We ran HSE06+SOC on löllingite (FeAs2) and found that its 600 K conductivity-to-relaxation-time ratio (undoped) is 3.7e-05 ×10¹⁸ per Ω m s and its 900 K conductivity-to-relaxation-time ratio (undoped) is 0.0049 ×10¹⁸ per Ω m s.

We ran HSE06+SOC on CaIn2P2 (P63/mmc, no. 194) and found that its 600 K conductivity-to-relaxation-time ratio (undoped) is 0.00010 ×10¹⁸ per Ω m s and its 900 K conductivity-to-relaxation-time ratio (undoped) is 0.0073 ×10¹⁸ per Ω m s.

When BaP4Te2 (Pnma, no. 62) is calculated with r2SCAN+SOC (remark: The undoped crystal's own electrons and holes change the coefficient by 10 μV/K or more up to 10¹⁸ per cm³ at 900 K, and the second set's often at heavier doping and lower temperature too. Those values hang on the gap, and on giving electrons and holes the same relaxation time. r2SCAN usually makes a gap too narrow. HSE06 gives these bands a gap of 1.64 eV), the a-axis electrical conductivity per relaxation time σ/τ of the undoped material at 600 K is 2.8e-05 ×10¹⁸ per Ω m s, the σb/τ (undoped, 600 K) is 2.7e-05 ×10¹⁸ per Ω m s and the undoped electrical conductivity over relaxation time along the c axis at 600 K is 3.7e-05 ×10¹⁸ per Ω m s.

We ran HSE06+SOC on Na2CuP (Cmcm, no. 63) and found that its a-axis electrical conductivity per relaxation time σ/τ of the undoped material at 600 K is 6.7e-06 ×10¹⁸ per Ω m s, its a-axis electrical conductivity per relaxation time σ/τ of the undoped material at 900 K is 0.00089 ×10¹⁸ per Ω m s, its σb/τ (undoped, 600 K) is 6.1e-06 ×10¹⁸ per Ω m s, its σb/τ (undoped, 900 K) is 0.00095 ×10¹⁸ per Ω m s, its undoped electrical conductivity over relaxation time along the c axis at 600 K is 2.8e-05 ×10¹⁸ per Ω m s and its undoped electrical conductivity over relaxation time along the c axis at 900 K is 0.0040 ×10¹⁸ per Ω m s.